Ca₂Pt₃Zn (space group R3̄m) / PET-OMAD-S (machine-learned potential) / atomic volume: 18.0 Å³ per atom